orthorhombic ScAgSnS4 in Imma, Bi_{Sn} center, 1 out of 4 by DFT-LDA (remark: doubtful) → total magnetic moment per cell 0.000 μ_B, maximum local spin moment 0.000 μ_B
W3MoS5Te3 in P3m1, neutral Te vacancy (site 1 of 3), 36-atom cell by rVV10 (remark: doubtful) → total magnetic moment per cell 0.109 μ_B, maximum local spin moment 0.030 μ_B
davemaoite (CaSiO3) in Pm-3m, Fe_{Ca} center, 1 out of 8 by HSE06 hybrid DFT → total magnetic moment per cell 4 μ_B, maximum local spin moment 3.733 μ_B
rhombohedral In6AlP7 in R3m, Pb_{In} center (site 2 of 6), 1 out of 18 by vdW-DF (remark: doubtful) → total magnetic moment per cell 0.198 μ_B, maximum local spin moment 0.037 μ_B
Al2B5N7 in Cm, neutral N vacancy (site 1 of 4), 70-atom cell by r2SCAN meta-GGA → total magnetic moment per cell 1 μ_B, maximum local spin moment 0.125 μ_B
cubic RbKMnF6 in F-43m, V_{K}^0 center, 36 atoms/cell by r2SCAN meta-GGA → total magnetic moment per cell 11 μ_B, maximum local spin moment 2.396 μ_B
orthorhombic BeZnS2 in Pna21, V_{Zn}^0 center, 32 atoms/cell by DFT (PBEsol) (remark: doubtful: the moment doesn't fit the electron count, so bands are partly filled on this k-mesh) → total magnetic moment per cell 1.567 μ_B, maximum local spin moment 0.164 μ_B
Ba2NbIrO6 in Fm-3m, K substituting for Ba, 1 in 8 by HSE06 hybrid DFT (remark: doubtful) → total magnetic moment per cell 1 μ_B
Ba3NiN2O in P4/mmm, S substituting for N, 1 in 8 by r2SCAN meta-GGA (remark: doubtful) → total magnetic moment per cell 7 μ_B
monoclinic Ni2P2O7 in C2/m, V_{O}^0 center (site 3 of 3), 33 atoms/cell by r2SCAN+rVV10 (remark: not the ground state) → total magnetic moment per cell 12 μ_B, maximum local spin moment 1.745 μ_B
WMoS3Se, As substituting for S (site 2 of 3) in a sheet, 8.33% As by r2SCAN+rVV10 (remark: doubtful) → total magnetic moment per cell 0.000 μ_B, maximum local spin moment 0.000 μ_B
trigonal In2Al2P3As in P3m1, V_{In}^0 center (site 2 of 2), 32 atoms/cell by r2SCAN meta-GGA (remark: doubtful: the moment doesn't fit the electron count, so bands are partly filled on this k-mesh) → total magnetic moment per cell 1.136 μ_B, maximum local spin moment 0.456 μ_B
rocksalt BaO, Zr_{Ba} center, 1 out of 16 by WC (remark: doubtful) → total magnetic moment per cell 0.444 μ_B, maximum local spin moment 0.009 μ_B
trigonal In2AlPSb2 in P3m1, Hg_{In} center (site 3 of 4), 1 out of 16 by HSE06 hybrid DFT (remark: doubtful) → total magnetic moment per cell 0.000 μ_B, maximum local spin moment 0.000 μ_B
CaCu2GeS4 in I-42m, Cl substituting for S, 1 in 16 by DFT (PBEsol) → total magnetic moment per cell 0.929 μ_B, maximum local spin moment 0.137 μ_B
orthorhombic NiTi2O5 in Cmcm, V_{O}^0 center (next to 2 Ni and 2 Ti), 48 atoms/cell by DFT (PBEsol) → total magnetic moment per cell 10 μ_B, maximum local spin moment 1.476 μ_B
trigonal CaFeTeO6 in P312, H_{i}^0 center, 27 atoms/cell by HLE17 → total magnetic moment per cell 13 μ_B, maximum local spin moment 3.657 μ_B
hexagonal Y2O3 in P-3m1, Ti_{Y} center, 1 out of 18 by DFT (PBEsol) → total magnetic moment per cell 1 μ_B, maximum local spin moment 0.694 μ_B
orthorhombic Tl4Br3At in Cmmm, Zn_{Tl} center (next to 2 At and 4 Br), 1 out of 16 by r2SCAN meta-GGA → total magnetic moment per cell 1 μ_B, maximum local spin moment 0.396 μ_B
CsCuC2 in P42/mmc, N substituting for C, 1 in 16 by HSE06 hybrid DFT (remark: doubtful) → total magnetic moment per cell 0.250 μ_B, maximum local spin moment 0.022 μ_B
rhombohedral BaNi4O8 in R-3m, Co_{Ni} center (site 1 of 2), doped with 6.25% cobalt by HSE06 hybrid DFT → total magnetic moment per cell 7 μ_B, maximum local spin moment 1.666 μ_B
cubic Ca6GeO8 in Fm-3m, Li_{i}^0 center, 30 atoms/cell by r2SCAN meta-GGA → total magnetic moment per cell 1 μ_B, maximum local spin moment 0.182 μ_B
SrAgO2 in C2/m, Pt substituting for Ag (10-fold site), 1 in 6 by PBEsol+SOC → total magnetic moment per cell 0.917 μ_B, maximum local spin moment 0.450 μ_B, maximum on-site orbital magnetic moment (absolute value) 0.376 μ_B
antifluorite Mg2Ge in Fm-3m, Mo_{Mg} center, 1 out of 32 by TPSS (remark: doubtful: the moment doesn't fit the electron count, so bands are partly filled on this k-mesh) → total magnetic moment per cell 3.778 μ_B, maximum local spin moment 2.240 μ_B